Calculations on fluorite-type GeO$_{2}$ with TM yield an average DOS within approximately ±0.2 eV of the Fermi level of 0.059 states/eV per atom.

Calculations on Ga$_{4}$AlP$_{2}$As$_{3}$ [Imm2] with evGW0@r2SCAN yield a calculated minimum direct band gap of 2.017 eV.

Calculations on Ni$_{3}$O$_{4}$ [Cmmm] with GGA-PBEsol yield an average DOS within approximately ±0.2 eV of the Fermi level of 0.716 states/eV per atom.

With HSE06+D3(BJ), we obtain for C$_{7}$H$_{12}$Cl$_{6}$N$_{6}$O$_{6}$ [C2] (at 2 GPa) a calculated E$_{g}$ of 5.41 eV.

Calculations on RuF2Br2 [Cmmm] with optB88-vdW (remark: not the ground state) yield a total magnetic moment per atom of 0.39 μB per atom.

With GGA-PBEsol, we obtain for CuMoO$_{4}$-III a total magnetic moment per atom of 0.00 μB per atom.

With HSE, we obtain for HfPtGe [Pnma] (+1.5% biaxial strain in the (010) plane, other dimensions held) a calculated E$_{g}$ of 0.00 eV.

With PBEsol+DMFT, we obtain for Hf$_{2}$Ir$_{2}$Co$_{2}$InGa [P-4m2] a largest local d moment surviving at long times in the paramagnet of 0.604 μB, a maximum short-time (τ = 0) d-shell moment of 1.490 μB and a quasiparticle mass enhancement factor m*/m$_{b}$ of 1.866.

Calculations on Al$_{4}$S$_{3}$Se$_{2}$Te [Cm] with MVS yield an average DOS within approximately ±0.2 eV of the Fermi level of 0.095 states/eV per atom.

Calculations on La$_{4}$NiPt$_{3}$Sn$_{2}$ [Cm] (+2% biaxial strain in the (010) plane, other dimensions held) with SevenNet-l3i5 (machine-learned potential) (remark: doubtful: it relaxed to a cell whose proportions differ from the given one's by over 8%) yield a strain energy per atom of 10.53 meV/atom and an average in-plane normal stress (+ tensile, − compressive) of 3.237 GPa.

With r²SCAN, we obtain for ScGaWO$_{6}$ [P-31c] a ρ of 6.496 g/cm3, a mean nearest-neighbour distance of 1.958 Å, a lattice parameter along the a axis of 5.038 Å, a lattice parameter c of 9.174 Å and a mean Sc-site bond distance (CN = 6) of 2.147 Å.

With TM, we obtain for RuPd$_{3}$Ir$_{2}$Si$_{3}$ [Cm] an average DOS within approximately ±0.4 eV of the Fermi level of 0.665 states/eV per atom.